{"formula": "Zr2AuAg", "sg": "Pmma", "xc": "PET-OMAD-S (machine-learned potential)", "remark": "without LO-TO splitting", "highest optical phonon frequency at Γ [1/cm]": 208}
{"formula": "Bi2Cd", "sg": "P-3m1", "xc": "r2SCAN meta-GGA", "remark": "without LO-TO splitting", "highest optical phonon frequency at Γ [1/cm]": 91}